Simulation summary

formula & space group & theory & result \\
\hline
Ru$_4$RhGa$_5$ & P4/mmm, tetragonal & r2SCAN meta-GGA & imaginary part of the interband dielectric function at 0.5 eV 41; imaginary part of the interband dielectric function at 0.75 eV 16; imaginary part of the interband dielectric function at 1 eV 9.0; imaginary part of the interband dielectric function at 1.25 eV 7.7; imaginary part of the interband dielectric function at 1.5 eV 6.3; imaginary part of the interband dielectric function at 2 eV 6.9 \\
CoPt$_3$ & Cmmm, orthorhombic & r2SCAN meta-GGA & imaginary part of the interband dielectric function at 3 eV 12; imaginary part of the interband dielectric function at 5 eV 5.8 \\